{"compound": "SnTe", "space_group": "F-43m", "method": "OFR2", "optical transition energy (median) [eV]": 2.605}
{"compound": "rubidium indium bismuth chloride (Rb₂InBiCl₆)", "space_group": "Fm3̄m, #225", "method": "MGGAC", "optical transition energy (median) [eV]": 5.217}
{"compound": "Sn3PbO8", "space_group": "Pm", "system": "-1% biaxial strain in the (001) plane", "method": "r²SCAN", "optical transition energy (median) [eV]": 8.001, "strain energy per atom [meV atom⁻¹]": 1.573, "mean biaxial stress (tension positive) [GPa]": -1.955}
{"compound": "MgTe (magnesium telluride)", "space_group": "P4₂/mnm, #136", "method": "GGA-PBEsol", "optical transition energy (median) [eV]": 4.909}
{"compound": "AgNbO₃ (silver niobium oxide)", "space_group": "C2/m, #12", "method": "GGA-PBEsol", "optical transition energy (median) [eV]": 5.970}
{"compound": "B₄BiAsSb₂", "space_group": "Amm2, #38", "system": "+0.8% biaxial strain in the (001) plane", "method": "r²SCAN", "optical transition energy (median) [eV]": 4.727, "strain energy per atom [meV atom⁻¹]": 1.461, "mean biaxial stress (tension positive) [GPa]": 1.708}
{"compound": "magnesium zinc carbide (MgZnC)", "space_group": "P4₂/mmc, #131", "method": "r²SCAN0", "optical transition energy (median) [eV]": 5.766}
{"compound": "SrCuSF", "space_group": "P4/nmm", "system": "-3.6% uniaxial strain along [001], other dimensions held", "method": "r²SCAN", "optical transition energy (median) [eV]": 6.906, "strain energy per atom [meV atom⁻¹]": 7.959, "applied uniaxial stress (σ > 0 for tension) [GPa]": -3.948}
{"compound": "Cu₂CdSiS₂Te₂", "space_group": "C2, #5", "method": "GGA-PBEsol", "optical transition energy (median) [eV]": 3.733, "harmonic mean of the directional hole effective masses [m_0]": 0.220}
{"compound": "modified spinel magnesium orthosilicate", "system": "at 10 GPa", "method": "GGA-PBEsol", "optical transition energy (median) [eV]": 12.54}
{"compound": "SrSbAsO₆", "space_group": "P312, #149", "system": "+1.5% shear strain between [1-100] and [0001]", "method": "HSE06+BSE", "optical transition energy (median) [eV]": 9.409}
{"compound": "HfTi₂S₄Se₂", "space_group": "P3̄m1, #164", "system": "on the lattice of HfZr2S4Se2", "method": "r²SCAN+D3(BJ)", "optical transition energy (median) [eV]": 2.565}
{"compound": "TiSe2", "space_group": "Pbcn", "system": "on the lattice of PbSe2", "method": "r²SCAN", "optical transition energy (median) [eV]": 2.142}
{"compound": "rocksalt cadmium(II) oxide", "method": "r²SCAN+rVV10", "optical transition energy (median) [eV]": 5.682}
{"compound": "sodium selenide (Na₂Se₅)", "space_group": "C2/m, #12", "system": "+0.75% shear strain between [001] and [010]", "method": "G0W0+BSE", "optical transition energy (median) [eV]": 3.407}
{"compound": "VPO₅ (vanadium oxyphosphate)", "space_group": "P4/nmm, #129", "method": "TASK", "optical transition energy (median) [eV]": 6.923}
{"compound": "InGaB2As4", "space_group": "Cm", "system": "at 5 GPa", "method": "r²SCAN", "optical transition energy (median) [eV]": 4.476}
{"compound": "BiF3", "space_group": "P63/mmc", "method": "GGA-PBEsol", "optical transition energy (median) [eV]": 7.465}
{"compound": "BaAlInPo₄", "space_group": "P422, #89", "method": "GGA-PBEsol", "optical transition energy (median) [eV]": 2.953, "energy relative to the ordered I222 structure [meV atom⁻¹]": 1.843}
{"compound": "CaSnN2", "space_group": "P4/nmm", "method": "MGGAC", "optical transition energy (median) [eV]": 6.524}
{"compound": "sodium beryllium zinc phosphide (NaBe₂Zn₂P₃)", "space_group": "C2/m, #12", "system": "R-3m order with 67% unlike pairs", "method": "r²SCAN", "optical transition energy (median) [eV]": 4.779}
{"compound": "CaZrO3", "space_group": "Amm2", "system": "on the lattice of PbZrO3", "method": "r²SCAN", "optical transition energy (median) [eV]": 8.121}
{"compound": "SnGeO2", "space_group": "Pc", "system": "+1% biaxial strain in the (010) plane", "method": "r²SCAN+rVV10", "optical transition energy (median) [eV]": 4.992, "strain energy per atom [meV atom⁻¹]": 0.410, "mean biaxial stress (tension positive) [GPa]": 0.623}
{"compound": "ST12 germanium", "method": "GGA-PBEsol", "optical transition energy (median) [eV]": 2.001}